DFT results

| Formula | Symmetry | Case | Functional | Remark | Result |
|---|---|---|---|---|---|
| SnAg2Cu | Fm-3m | at 12 GPa | PET-MAD-S 1.6 (machine-learned potential) | - | volume per atom 15.7 Å³/atom |
| ordered Mg0.25Zn0.75O | I-42m, no. 121 | - | DFT (PBE) | - | volume per atom 12.3 Å³/atom |
| ordered LaScSn0.5Si0.5 | I4mm, no. 107 | - | DFT (PBEsol) | - | volume per atom 26.3 Å³/atom |
| ordered Al0.75Ga0.25P | P-43m, no. 215 | +0.75% uniaxial deformation along [001] | DFT (PBEsol) | - | volume per atom 20.4 Å³/atom |
| TiSiC2 | P63mc, no. 186 | fixed HfSiC2 cell | DFT (PBEsol) | without LO-TO splitting | highest-frequency Γ mode without LO–TO splitting 683 cm⁻¹ |
| RuRh2Ni | P3m1, no. 156 | - | DFT (PBE) | doubtful: it includes the strain energy of another functional's geometry | formation enthalpy 0.09 eV atom⁻¹ |
| Sr2BiNbO6 | I4/m | at 7.5 GPa | DFT (PBEsol) | - | (V − V0)/V0 -5.039 % |
| α-Ti3C2Si | - | biaxially strained by +1.6% in the (0001) plane | DFT (PBE) | - | lattice strain Δd/d0 of the (0001) planes -0.906 % |